DFT-PBEsol gives a (100) slab of orthorhombic MoNb3CN2 in Immm, No. 71 (6.5-Å-thick slab) a density of states N(E) averaged over approximately E_F ± 0.2 eV of 0.538 states/eV per atom.
DFT-PBEsol predicts that Pd_Ni (site 9 of 9) in orthorhombic Mn-Fe-Co-Ni compound Mn2Fe2Co3Ni9 in Pmm2, No. 25 (with 5.56% palladium) has an a of 3.508 Å, a lattice parameter b of 3.542 Å, a c lattice constant of 13.90 Å, an average distance from the dopant site to its 12 nearest neighbors of 2.518 Å and a relative change in volume per atom of 1.568 %.
PET-OMat-S+D3(BJ) (machine-learned potential) gives monoclinic hafnium selenide (HfSe2) in C2/m, No. 12 a bulk modulus K of 33 GPa.
DFT-PBEsol predicts that V_Mg^{0} (site 2 of 3) in trigonal magnesium cadmium sulfide (MgCdS2) in P3m1, No. 156 (vs. pure elements, 48 atoms/cell) has an energy of formation of 5.9 eV.
DFT-PBEsol gives B_C (site 2 of 2) in monoclinic Ti8C3N4 in C2/m, No. 12 (site fraction 1/6) a substitution energy of 0.9 eV.
r²SCAN+rVV10 gives a (110) slab of cubic iridium nickel silicide (IrNiSi) in F-43m, No. 216 (15.4-Å-thick slab) a density of states N(E) averaged over approximately E_F ± 0.2 eV of 0.501 states/eV per atom.
rev-vdW-DF2 predicts that S_P in monoclinic BaAs2P in C2/m, No. 12 (site fraction 1/8) (remark: doubtful: it includes the strain energy of another functional's geometry) has a substitution energy of 0.6 eV.
HISS gives Se_B in cubic yttrium boride (YB6) in Pm-3m, No. 221 (site fraction 1/24) (remark: doubtful) a density of states N(E) averaged over approximately E_F ± 0.4 eV of 0.114 states/eV per atom.
PBEsol+DMFT gives cubic chromium gallium selenide (Cr2GaSe4) in Fd-3m, No. 227 a max. long-lived d moment (PM state) of 3.433 μB and a largest equal-time local magnetic moment of any d shell of 3.631 μB.
DFT-r2SCAN gives Pb_In (next to 6 Au and 4 Cu) in tetragonal Au-Cu-In compound Au3CuIn2 in P4mm, No. 99 (site fraction 1/8) a density of states N(E) averaged over approximately E_F ± 0.4 eV of 0.303 states/eV per atom.
DFT-HSE06 gives a (10-11) slab of hexagonal zirconium chromium germanide (ZrCr6Ge6) in P6/mmm, No. 191 (3.8-Å-thick slab) a density of states N(E) averaged over approximately E_F ± 0.2 eV of 0.284 states/eV per atom.
PBEsol+DMFT predicts that D03 Fe3Ge has a max. long-lived d moment (PM state) of 2.405 μB and a largest equal-time local magnetic moment of any d shell of 2.647 μB.
r²SCAN+D3(BJ) gives a 2D sheet of monoclinic Mo2W3S6Se4 in Cm, No. 8 (1L) an electron effective mass m* of 0.39 m₀.
rVV10 gives a 2D sheet of hexagonal nickel chloride (NiCl2) in P63mc, No. 186 (1L) an electron affinity of 5.6 eV.
DFT-r2SCAN predicts that Li_Cu in tetragonal La-Cu-Zn-Ga compound LaCuZnGa2 in I-4m2, No. 119 (site fraction 1/5) has a density of states N(E) averaged over approximately E_F ± 0.4 eV of 0.396 states/eV per atom.
r²SCAN+D3(BJ) predicts that Te_Se^{0} (site 3 of 4) in trigonal Zr3SSe4Te in P3m1, No. 156 (36 atoms/cell) has an average outward relaxation of the first-neighbor shell around the defect of 0.064 Å and a maximum displacement of a host atom from its unrelaxed position of 0.077 Å.
DFT-r2SCAN gives Pd_Ag (14-fold site) in trigonal Mg-Au-Ag compound Mg4Au2Ag3 in P-3m1, No. 164 (site fraction 1/12) an a of 4.599 Å, a c lattice constant of 8.648 Å, an average distance from the dopant site to its 14 nearest neighbors of 3.028 Å and a relative change in volume per atom of -0.754 %.
DFT-HSE06 gives the (010) surface of ScIn4N5 in Cm (5.3 Å film) a calculated band-gap energy of 1.5 eV.
DFT-HSE06 gives a 2D sheet of monoclinic scandium thallium sulfide (ScTl5S4) in C2/m, No. 12 (1L) an ionization potential of 4.7 eV.
DFT-PBEsol gives Ru2AlSi in P4/mmm a minimum optical phonon frequency ω_min at the Γ point (imaginary modes negative) of 122.0 1/cm.
MACE-MPA-0 (machine-learned potential) gives P_Si (site 6 of 14) in triclinic GeSi7 in P1, No. 1 (site fraction 1/28) a substitution energy of -0.1 eV.
DFT-r2SCAN gives HfNb3C4 in Cmmm an a of 6.395 Å, a lattice parameter b of 9.033 Å and a c lattice constant of 3.191 Å.
r²SCAN+SOC gives TaW2Mo in F-43m a density of states N(E) averaged over approximately E_F ± 0.2 eV of 0.400 states/eV per atom and a Fermi-surface average of v_F of 7.555 10⁵ m/s.
DFT-r2SCAN gives Pt_Au in tetragonal Mn-Pd-Au compound MnPd9Au2 in P4/mmm, No. 123 (site fraction 1/8) an a of 3.931 Å, a c lattice constant of 11.87 Å, an average distance from the dopant site to its 12 nearest neighbors of 2.779 Å and a relative change in volume per atom of -0.264 %.